DFT results

formula; space group; functional; result
monoclinic Co3FeSr4N8; Cm, monoclinic; r2SCAN; "average distance between Fe and its 4 nearest neighbours 1.768 Å; average distance between Co and its 4 nearest neighbours 1.803 Å"
monoclinic FeSc2SiGe; C2/m, monoclinic; r2SCAN; average distance between Fe and its 4 nearest neighbours 2.316 Å
Ca2MnFe3C4; C2; PBEsol; "average distance between Fe and its 4 nearest neighbours 1.916 Å; average distance between Mn and its 4 nearest neighbours 1.898 Å"